Calculated properties

compound  case  functional  remark  core-level Hf 4f7/2 binding-energy shift (relative to the substrate's own line) [eV]
hydroxyl-covered monoclinic HfO2(-111) with OH densities of 2.3 nm⁻² (terminal) and 2.3 nm⁻² (bridging)  surface Hf atom (bonded to 6 O and H, and to C of the adsorbate; 1.8 Å below the adsorbate-free surface's top heavy atom) beside intact adsorbed AlMe2(OiPr), surface coverage 0.76 nm⁻²  HSE06 ΔSCF on r²SCAN+rVV10 geometries  its lab check passed, but had no case like this; less sure for a transition metal in a compound  0.11